Computed values

r2SCAN+U predicts that Rb2Mn2HCl5 in P4/mmm has a volumetric mass density of 3.20 g cm⁻³ and a signed distance to the hull of all other phases (positive above) of 29 meV per atom. a learned potential, on a structure that the potential relaxed and DFT didn't gives Li5Sn in F-43m a mean atomic volume of the structure optimised with a machine-learned potential and not with DFT of 17.12 Å³/atom, a formation energy from a machine-learning potential on its own relaxed structure without DFT relaxation of -0.209 eV per atom and a MLIP energy above competing phases (MLIP-relaxed structure, no DFT relaxation) of 133 meV per atom. DD-r2SCANH with spin-orbit coupling predicts that BaSi5PN9 in Cm has a DD-r2SCANH minimum direct gap minus fundamental gap of 0.25 eV. r²SCAN gives Cs2MgPdBr6 in Fm-3m a volumetric mass density of 4.68 g cm⁻³, a signed distance to the hull of all other phases (positive above) of 74 meV per atom and an E_coh per atom of 2.94 eV per atom. HSEsol predicts that Na2TlTaTe4 in I-42m has a computed E_gap of 1.41 eV. r²SCAN gives Ag7Ge2Cl11 in C2/m an average volume per atom of 23.5 Å³/atom. r²SCAN predicts that Pa2O4S in R-3m has a computed E_gap of 1.38 eV. PBE predicts that manganese(II) azide in P-3m1 has a computed minimum vertical gap between the valence and conduction bands of 1.71 eV. r²SCAN predicts that WCrSi in Cmcm has a volumetric mass density of 11.40 g cm⁻³, a signed distance to the hull of all other phases (positive above) of 5 meV per atom, an E_coh per atom of 5.55 eV per atom and a density of states at the Fermi level of 0.43 per eV per atom. r²SCAN gives R-niobium(V) oxide a volumetric mass density of 4.50 g cm⁻³, a signed distance to the hull of all other phases (positive above) of 8 meV per atom and an E_coh per atom of 6.75 eV per atom. In the lab, Nb2O5 (phase not stated) shows a density of 4.47 g/cm³ (theoretical (fully dense)) and a cohesive energy of 6.79 eV per atom. r²SCAN gives BaPdF6 in R-3m an energy required to liberate one F2 molecule of 3.99 eV per molecule and a first-step weight loss due to F2 release of 10.6 %. DD-r2SCANH with spin-orbit coupling gives NaBaAlF6 in P42/mmc a DD-r2SCANH minimum direct gap minus fundamental gap of 0.00 eV. HSE06 gives ferric vanadate in F-43m a total magnetic moment per atom of 0.00 μB per atom. r2SCAN+U+rVV10 gives MnV2Cl6 in Pnn2 a computed minimum vertical gap between the valence and conduction bands of 3.10 eV. r2SCAN+rVV10 predicts that cadmium telluromolybdate in P-421m has a computed minimum vertical gap between the valence and conduction bands of 3.54 eV. Experimentally, it has a band gap of 3.59 eV (tetragonal). HSE06, on the structure from r2SCAN+rVV10 predicts that SrLaTcN4 in P21 has a high-frequency dielectric constant (HSE06) of 5.12. r2SCAN+rVV10 gives Ca2Y2ZnN4 in I4/mmm a volumetric mass density of 4.65 g cm⁻³, a signed distance to the hull of all other phases (positive above) of 24 meV per atom and an E_coh per atom of 5.16 eV per atom. r²SCAN predicts that Ba4CuRuO8 in C2/m has an average volume per atom of 15.4 Å³/atom. r2SCAN+U predicts that Rb2NiPdF6 in I4/mmm has a magnetic energy difference ΔE = E_other − E_FM (lowest-energy other order) of -15 meV per magnetic atom. r2SCAN+U gives Ni2TeO6 in P312 a total magnetic moment per atom of 0.00 μB per atom. r²SCAN gives DyPd2Si in Pnma an average volume per atom of 17.4 Å³/atom. r²SCAN predicts that TlBiCu2O4 in Imm2 has a volumetric mass density of 8.89 g cm⁻³, a signed distance to the hull of all other phases (positive above) of 51 meV per atom and an E_coh per atom of 3.81 eV per atom. PBE0 gives tantalum borate in I41/amd a computed E_gap of 6.04 eV. a fit to the RPA's screening (on r2SCAN's bands) predicts that Li2BaGeSe4 in I-42m has a range-separation parameter of 1.18 Å⁻¹.